When Nb_Hf-doped HfS2 (P-3m1) at 2.08% site fraction, 3.1×10²⁰ Nb/cm³ (bulk layered crystal, periodic array of neutral dopants, at the undoped r2SCAN+rVV10 lattice, site symmetry 2/m, no spin-orbit coupling) is calculated with TASK on r2SCAN+rVV10 geometries (remark: not checked against measurements; another form is close in energy, and other methods may prefer it), the calculated average energy of the lowest majority-spin Nb d gap state above the VB edge is 1.01 eV, the calculated bottom of the lowest majority-spin Nb d level in the gap (above the valence band edge) is 0.94 eV, the calculated upper edge of the lowest majority-spin Nb d impurity band in the gap above the valence band edge is 1.05 eV, the filling of the lowest majority-spin Nb d level in the gap is 100 % and the share on Nb of the lowest majority-spin Nb d level in the gap is 63 %.